Calculated properties

DD-PBE0 on r2SCAN geometries run on one excess Sr atom in hydrogenated a-SiCN at 39 at.% H, mean over cells' lowest sites (remark: not checked against measurements; the glass is a bond-switching model; a charge between them is left out, as it didn't stay on the guest) finished: transition level above valence band (+2/0) = 2.73 eV
G0W0@r2SCAN + r2SCAN+rVV10 relaxation energies run on h-boron nitride, B-site Ir (remark: spin-orbit coupling matters here, and is left out; a lower state may be missing; less sure for a partly filled d or f shell; the host's gap may be too narrow; not converged with the cell's size; not checked against measurements) finished: transition level above valence band (-1/-2) = 4.88 eV